With HSEsol+SOC, we obtain for ZrAuAg2 intermetallic (Pmm2, no. 25) a density of states N(E) averaged over approximately EF ± 0.2 eV of 0.516 states/eV per atom and an avg. Fermi velocity vF of 5.174 10⁵ m/s.
Calculations on TaW2CN2 (Amm2, no. 38) with r²SCAN yield a density of states N(E) averaged over approximately EF ± 0.2 eV of 0.342 states/eV per atom, a ħω_p (directional average) of 4.308 eV and a direction-averaged ρλ of 12.81 10⁻¹⁶ Ω m².
Calculations on SrCuZnGa intermetallic (R3m, no. 160) with r²SCAN yield an intrinsic resistivity at 300 K of 27.9 uOhm cm.
With PBEsol, we obtain for Sc3Zn2Ga intermetallic (P-3m1, no. 164) (-1.6% equibiaxial strain in (0001)) (remark: without LO-TO splitting) a highest optical phonon frequency at Γ of 251 cm-1.